Calculated properties

Crystal; Symmetry; System; Functional; Remark; Result
spinel MnRh2O4; -; -; r2SCANh; -; "calculated largest Eg near the Fermi energy 2.204 eV; calculated gap between the highest occupied and lowest unoccupied levels 2.204 eV; maximum site-projected spin moment 4.458 μB"
GeSi2N4; Cc, no. 9; -; HSEsol; -; "calculated largest Eg near the Fermi energy 4.976 eV; calculated gap between the highest occupied and lowest unoccupied levels 4.976 eV"
magnesium indium aluminum oxide MgInAlO4; R3m, no. 160; substitutional Si on the Al site, 1/4 substitution; DFT-PBEsol; -; "calculated largest Eg near the Fermi energy 2.397 eV; calculated gap between the highest occupied and lowest unoccupied levels 0.000 eV"
indium gallium aluminum phosphide In2GaAl3P6; Cm, no. 8; neutral Al vacancy (site 1 of 2), 36-atom host supercell; HSEsol; doubtful: the moment doesn't fit the electron count, so bands are partly filled on this k-mesh; "calculated largest Eg near the Fermi energy 1.205 eV; calculated gap between the highest occupied and lowest unoccupied levels 0.000 eV; net spin magnetisation per cell 1.5 μB; maximum site-projected spin moment 0.331 μB"